Sr2CaSnTe2Se2 (space group P2/m), +3.6% shear strain between [001] and [010] by N12 -> calculated bandgap 1.68 eV
AcAgOS (space group P4/nmm) by DFT-HSE06 -> lowest zone-center optical phonon frequency (negative if imaginary) 39.32 cm^-1
TiSiC$_{2}$ (space group P6$_{3}$mc) by DFT-r2SCAN -> elastic Debye temperature θ$_{D}$ 721.5 K
Ga$_{3}$BAs$_{4}$ (space group P$\bar{4}$m2), lattice parameters set to Ga$_{3}$BP$_{4}$ values by r2SCAN+D3(BJ) -> calculated bandgap 0.51 eV
Nb$_{2}$Pb (space group I4/mmm) by SevenNet-0 (machine-learned potential) -> formation energy per atom 0.16 eV per atom
HfSnO$_{4}$ (space group Cmmm) by N12-SX -> calculated direct band gap 4.372 eV
LiVTe$_{2}$ (space group P6$_{3}$/mmc), +1% (0001) biaxial strain by DFT-PBEsol -> calculated direct band gap 0.516 eV
NiBi$_{2}$ (space group C2/m), +2.4% strain applied along the [001] axis by DFT-r2SCAN -> N(E) within ~0.2 eV of E$_{F}$ 0.465 states/eV per atom, strain energy per atom 2.142 meV/atom, applied uniaxial stress (σ > 0 for tension) 1.230 GPa